compound & case & functional & remark & shortest bond from adsorbate Al to surface Ru [Å] & shortest bond from adsorbate N to surface Ru [Å] & largest change in Al-N bond length on adsorption [Å] & largest change in C-N bond length on adsorption [Å] & largest change in C-H bond length on adsorption [Å] \\
\hline
Al(NMe2)3 adsorbed on Ru(0001), with a full layer of H in fcc hollows & undissociated, 0.99 molecules/nm² & r2SCAN+rVV10 & a bond of the surface opens & 2.63 & 2.44 & 0.120 & 0.022 & -0.017 \\